Crystal; Space group; System; Functional; Remark; Result
intermetallic Fe2Ir9Ni; P4/mmm; manganese substitutional on nickel (MnNi), substituted fraction x = 1/4; PBEsol; doubtful: the cells may be in different spin or electronic states, so their differences needn't come from the stated change; net spin magnetic moment per cell 6.549 Bohr magnetons
titanium manganese fluoride Ti2MnF9; P-3m1; zirconium substitutional on titanium (ZrTi), 16.7% Zr doping; r2SCAN; -; "net spin magnetic moment per cell 18 Bohr magnetons; largest on-site spin moment 4.358 Bohr magnetons"
ScAsO3; R3m; tin substitutional on arsenic (SnAs), substituted fraction x = 1/7; r2SCAN; -; net spin magnetic moment per cell 1 Bohr magnetons
SiO2; C2/c; iridium substitutional on silicon (IrSi) (site 2 of 2), substituted fraction x = 1/18; PBEsol; -; "net spin magnetic moment per cell 1 Bohr magnetons; largest on-site spin moment 0.366 Bohr magnetons"
chalcopyrite AlAgTe2; -; iron substitutional on aluminum (FeAl), 25% Fe doping; r2SCAN+rVV10; -; "net spin magnetic moment per cell 5 Bohr magnetons; largest on-site spin moment 3.636 Bohr magnetons"
AgInTe2; Pna21; Pb substituting for In, 1 in 8; TM; -; "net spin magnetic moment per cell 0.925 Bohr magnetons; largest on-site spin moment 0.103 Bohr magnetons"
barium lanthanum tantalum oxide Ba2LaTaO6; R-3; chromium substitutional on tantalum (CrTa), substituted fraction x = 1/4; PBEsol; -; "net spin magnetic moment per cell 1 Bohr magnetons; largest on-site spin moment 0.902 Bohr magnetons"
scheelite-type MoCaO4; -; aluminum substitutional on molybdenum (AlMo), 25% Al doping; EV93; -; "net spin magnetic moment per cell 3 Bohr magnetons; largest on-site spin moment 0.553 Bohr magnetons"
SnHf2S2Se4; P3m1; phosphorus substitutional on selenium (PSe) (site 2 of 4), substituted fraction x = 1/16; DSH; doubtful; "net spin magnetic moment per cell 0.000 Bohr magnetons; largest on-site spin moment 0.000 Bohr magnetons"
yttrium gallium aluminum nitride YGaAl6N8; P-42m; neutral copper at an interstitial site (Cu_i), supercell of 32 atoms; HSE06; doubtful; "net spin magnetic moment per cell 0.000 Bohr magnetons; largest on-site spin moment 0.000 Bohr magnetons"
MgTiF6; Fm-3m; Bi substituting for Mg, 1 in 4; PBEsol; -; "net spin magnetic moment per cell 1 Bohr magnetons; largest on-site spin moment 0.250 Bohr magnetons"
CdHg4Te5; I-4; Sb substituting for Te (next to 4 Hg), 1 in 15; HSE12; doubtful; net spin magnetic moment per cell 3 Bohr magnetons